Computed values

Within DFT-PBEsol, rhodium on the indium site in chalcopyrite AgInS2 (on 1 of 8 sublattice sites) is found to have a substitution energy of 2.20 eV.
Cadmium on the antimony site in rhombohedral RbLi2SbBr6 (space group R-3) (on 1 of 4 sublattice sites) was studied in DFT-r2SCAN, where its substitution energy equals -0.01 eV.
Tellurium on the bromine site (site 1 of 3) in orthorhombic ZrIBr2 (space group Amm2) (on 1 of 16 sublattice sites) was studied in PET-OMat-S+D3(BJ) (machine-learned potential), where its substitution energy equals 1.39 eV.
Iridium on the vanadium site in trigonal CV2 (space group P-3m1) (on 1 of 18 sublattice sites) was studied in PET-OMAD-S (machine-learned potential), where its substitution energy equals 1.23 eV.
Cadmium on the tin site in α-SnO (on 1 of 16 sublattice sites) was studied in DFT-r2SCAN (remark: doubtful: it includes the strain energy of another functional's geometry), where its substitution energy equals 0.56 eV.
Within DFT-HSE06, Ru substituting for Si in B20 NiSi (space group P213) (1 in 16) (remark: doubtful: it includes the strain energy of another functional's geometry) is found to have a substitution energy of -1.47 eV.
Gold on the cadmium site in tetragonal Y2CdGe2 (space group P4/mbm) (on 1 of 6 sublattice sites) was studied in optB88-vdW (remark: doubtful: it includes the strain energy of another functional's geometry), where its substitution energy equals -0.32 eV.
Titanium on the vanadium site (site 3 of 3) in tetragonal Ta4V3Rh (space group P4/mmm) (on 1 of 12 sublattice sites) was studied in r2SCAN+rVV10, where its substitution energy equals 0.42 eV.
Within DFT (LDA), arsenic on the selenium site (site 3 of 4) in monoclinic InGa7Se4S4 (space group Pm) (on 1 of 8 sublattice sites) (remark: doubtful: it includes the strain energy of another functional's geometry) is found to have a substitution energy of 1.43 eV.
Within r2SCAN+D3(BJ)+SOC, tantalum on the titanium site in trigonal TiSnSe4 (space group P-3m1) (on 1 of 6 sublattice sites) is found to have a substitution energy of 1.16 eV.
Tantalum on the antimony site in famatinite Cu3SbS4 (space group I-42m) (on 1 of 4 sublattice sites) was studied in SOGGA11 (remark: doubtful: it includes the strain energy of another functional's geometry), where its substitution energy equals -3.05 eV.
Zinc on the silver site (next to 4 Ag and 8 Al) in tetragonal Ag3Al5 (space group P-4m2) (on 1 of 12 sublattice sites) was studied in r2SCAN+SOC, where its substitution energy equals 0.09 eV.